monoclinic Ga2S3 (Cc), I substituting for S (site 2 of 3), 1 in 18 by PET-OMat-S (machine-learned potential) → substitution energy 0.71 eV
rhombohedral Pt3B2 (R-3c, No. 167), N dopant on a B site, 1 in every 16 substituted by MS0 (remark: doubtful: it includes the strain energy of another functional's geometry) → substitution energy 4.42 eV
monoclinic Zn5Hg3Te8 (Cm, No. 8), Al dopant on a Zn site (site 3 of 4), 1 in every 10 substituted by WC (remark: doubtful: it includes the strain energy of another functional's geometry) → substitution energy 0.48 eV
orthorhombic Ga4Au3Sr2Sb (C222, No. 21), Zn dopant on a Ga site (site 1 of 3), 1 in every 12 substituted by DFT-HSE06 (remark: doubtful: it includes the strain energy of another functional's geometry) → substitution energy 0.27 eV
monoclinic SnHgAg2S3Se (Cm, No. 8), O dopant on a S site (site 1 of 2), 1 in every 12 substituted by DFT-r2SCAN → substitution energy -0.45 eV
monoclinic AlGa4P2Sb3 (Cm, No. 8), N dopant on a P site (next to 1 Al and 3 Ga), 1 in every 6 substituted by DFT-HSE06 → substitution energy 2.01 eV
Cr3GeC (Cmcm), Si substituting for Ge, 1 in 6 by DFT-r2SCAN (remark: doubtful) → substitution energy -0.45 eV
CsPH (P1), Ba substituting for Cs (10-fold site), 1 in 12 by DFT (LDA) (remark: doubtful: it includes the strain energy of another functional's geometry) → substitution energy 0.01 eV
monoclinic Ti3Cu2O8 (C2/m, No. 12), Nb dopant on a Ti site (site 1 of 2), 1 in every 6 substituted by WC (remark: not the ground state; doubtful: it includes the strain energy of another functional's geometry) → substitution energy 0.27 eV
cubic SnSSe (F-43m, No. 216), Cl dopant on a S site, 1 in every 16 substituted by N12 (remark: doubtful) → substitution energy -0.79 eV
Hg2SnSiAs4 (I-4), Li substituting for Hg (site 2 of 2), 1 in 8 by vdW-DF3-opt1 (remark: doubtful: it includes the strain energy of another functional's geometry) → substitution energy -0.89 eV
tetragonal La2AsSe (P4/mmm, No. 123), P dopant on a Se site, 1 in every 8 substituted by DFT-HSE06 (remark: doubtful: it includes the strain energy of another functional's geometry) → substitution energy 0.68 eV